Calculated properties

1. triclinic Y2MnBBi in No. 2: r2SCAN+rVV10 cell volume per atom 22.5 Å³ per atom